- the second intermediate in the aqueous cleavage of the Si-Si bond of Si(GeH3)(SiH3)(OH)-SiH3 (a cluster model of SiGe) by HF2⁻, 3 further explicit waters, etchant at 1 mol/L, associative path; at this point: with the bond broken and a new group on the center: ωB97M-V/SMD//B3LYP-D4 partial charge on the central Si from IAO population analysis 1.13 e, charge of the departing Si atom in the intrinsic atomic orbital basis -0.23 e, Wiberg bond order of the new Si–F bond 0.58